{"compound": "Pd2Bi", "space_group": "Cmc21", "method": "AM05", "DOS within ~0.4 eV of EF [states/eV per atom]": 0.377}
{"compound": "Fe3Co2Pd", "space_group": "P4/mmm", "system": "(101) surface, 10.4 Å film", "method": "r²SCAN", "surface energy σ [J/m²]": 2.38}
{"compound": "V2TiO5", "space_group": "Cmcm", "method": "HSE06", "heat of formation [eV/atom]": -2.95}
{"compound": "ZnCaSi2N4", "space_group": "I-4, no. 82", "method": "PBEsol", "average ε∞": 5.385, "n∞ (orientational average)": 2.321, "ne − no": -0.048}
{"compound": "In7As5Sb2", "space_group": "Cm", "system": "S substituting for As (site 1 of 5), 1 in 15", "method": "r²SCAN", "remark": "doubtful", "substitution energy E_sub [eV]": -0.12}
{"compound": "SrCa5Zn6", "space_group": "Cmmm", "system": "(100) surface, 7.8 Å film", "method": "PBEsol", "work function Φ [eV]": 3.13}
{"compound": "NbSi7C8", "space_group": "P-4m2, no. 115", "system": "aluminum replacing silicon (site 3 of 3), sublattice concentration 1/14", "method": "GFN1-xTB (tight binding)", "DOS within ~0.4 eV of EF [states/eV per atom]": 0.336}
{"compound": "Ga5Co2Ba", "space_group": "Immm, no. 71", "system": "(100) surface, film 6.1 angstroms in thickness", "method": "r²SCAN", "avg. NN distance rNN [angstrom]": 2.442, "film thickness (nucleus to nucleus) [angstrom]": 4.967, "minimum interatomic distance [angstrom]": 2.257}
{"compound": "Zr2HfS6", "space_group": "P-3m1, no. 164", "method": "HSE06", "calculated minimum direct energy gap [eV]": 1.029}
{"compound": "CaMg2Cu2", "space_group": "Cmc21", "system": "(110) surface, 8.1 Å film", "method": "PBEsol", "DOS within ~0.2 eV of EF [states/eV per atom]": 0.565}
{"compound": "rhombohedral BaBiO3", "space_group": "R-3", "system": "Ag substituting for Bi (site 1 of 2), 25% Ag", "method": "HSE06", "calculated largest gap near EF [eV]": 0.731, "calculated HOMO-LUMO energy gap ΔEHL [eV]": 0.000}
{"compound": "ZrFeMnSi2", "space_group": "I-4m2, no. 119", "system": "molybdenum replacing zirconium, sublattice concentration 1/5", "method": "r²SCAN+rVV10", "remark": "doubtful: it includes the strain energy of another functional's geometry", "substitution energy E_sub [eV]": 2.71}
{"compound": "barium iridate", "space_group": "P6_3mc, no. 186", "system": "(10-10) surface, film 14.8 angstroms in thickness", "method": "HSEsol", "remark": "doubtful: the cells may differ in a second way, such as a distortion that only some of them made, so their differences needn't come from the stated change", "DOS within ~0.2 eV of EF [states/eV per atom]": 0.277}
{"compound": "D022 niobium trialuminide", "system": "lanthanum replacing niobium, sublattice concentration 1/9", "method": "r²SCAN", "unit-cell edge length a [angstrom]": 3.878, "c-axis lattice parameter [angstrom]": 8.710, "average of the 12 shortest interatomic distances from the doping site [angstrom]": 2.949, "ΔV_atom/V_atom [%]": 3.853}
{"compound": "Sn3GaRh4La2", "space_group": "P-4m2, no. 115", "system": "neutral vacancy on the rhodium sublattice (site 2 of 3), periodic cell with 30 atoms", "method": "HSE06", "DOS within ~0.4 eV of EF [states/eV per atom]": 0.486}
{"compound": "FeNb4Ta", "space_group": "C2/m, no. 12", "method": "PBEsol", "ΔH_mix relative to Ta5Fe (C2/m) and Nb5Fe (C2/m) [meV/atom]": 14.78, "Poisson's ratio (Hill)": 0.363, "polycrystalline longitudinal elastic wave velocity vl [km s⁻¹]": 5.194, "transverse elastic wave velocity in the polycrystal [km s⁻¹]": 2.407, "Debye temperature derived from elastic moduli [K]": 318.3}